DFT results

Calculations on rhombohedral BeCd3S2Se2 (R3m, #160) (+1% equibiaxial strain in (10-10)) with r2SCAN+rVV10 yield a strain energy Es of 1.370 meV per atom and a mean in-plane stress σ∥ (positive = tensile) of 0.925 GPa.
Calculations on tungstenite (tungsten disulphide) (P6_3/mmc, #194) (+1% [11-20] uniaxial strain) with optB88-vdW yield a strain energy Es of 1.252 meV per atom and an applied uniaxial stress (σ > 0 for tension) of 2.123 GPa.